| formula | space group | case | theory | remark | formation enthalpy [eV atom⁻¹] |
|---|---|---|---|---|---|
| MoV2Si2 | No. 127 | - | PBEsol | - | -0.49 |
| TiNb3CN3 | P3m1 | - | PBEsol | - | -1.19 |
| MoPt3Se6Te2 | No. 25 | - | r2SCAN+rVV10 | doubtful: it includes the strain energy of another functional's geometry | -0.13 |
| SnPb3SeSTe2 | No. 6 | Pm site ordering, fraction of unlike pairs = 40% | HSE06 | - | -0.45 |
| Al2NiCo4Ru | No. 166 | - | BEEF-vdW | doubtful: it includes the strain energy of another functional's geometry | -0.19 |
| Ga3Fe4Ge | No. 123 | - | HSE06 | doubtful: it relaxed to a cell whose proportions differ from the given one's by over 8% | 0.25 |
| MoWNbS6 | No. 156 | - | rVV10 | - | -1.00 |
| SnCd3O | No. 221 | - | RPA@r2SCAN | doubtful: it includes the strain energy of another functional's geometry | -0.22 |